ordered Ga0.25Al0.75As0.25Sb0.75 (space group P3m1, No. 156), +2.4% [0001] uniaxial strain | DFT-PBEsol | lowest zone-center optical phonon frequency (negative if imaginary) 41.51 cm-1
NbGa (space group Cmcm, No. 63) | MACE-MPA-0 (machine-learned potential) | lowest zone-center optical phonon frequency (negative if imaginary) 84.17 cm-1
KGaSnSeS3 (space group P1) | DFT-HSE06 | lowest zone-center optical phonon frequency (negative if imaginary) 58.39 cm-1
ordered Sn0.25Ge0.75S0.25Te0.75 (space group Pm, No. 6) | MACE-MPA-0 (machine-learned potential) | lowest zone-center optical phonon frequency (negative if imaginary) 46.12 cm-1